When a film, in (100) orientation, of ruthenium(IV) oxide (about 9 Å thick, with S for the outermost O) is calculated with r²SCAN+rVV10, the DOS near EF (about ±0.2 eV) is 0.586 states/eV per atom. We ran TPSS on an In-on-Zn substitution (In_{Zn}) (next to 4 Se) in Zn3MgS2Se2 (#156) (1 in 12) (remark: doubtful: it includes the strain energy of another functional's geometry) and found that its substitution energy E_sub is 1.53 eV. When the (010) surface plane of Al2GaInP4 (#8) (7.9 Å film) is calculated with PBEsol, the surface energy γ is 0.84 J m-2. We ran r²SCAN+SOC on the (11-20) surface plane of MoTaCN (#156) (7.3 Å film) and found that its electron work function is 3.82 eV. We ran PBE+D3(BJ) on PbSiCl6 (#5) and found that its mean atomic volume is 29.4 Å3/atom. We ran HSE03 on PbCs2O3 (#63) and found that its calculated band gap is 2.70 eV. We ran PET-OMat-S (machine-learned potential) on the (010) surface plane of monoclinic gallium sesquisulfide (#9) (6.6 Å film) and found that its surface energy γ is 0.34 J m-2. We ran PBE on TiHfS4 (F222) and found that its calculated band gap is 0.00 eV.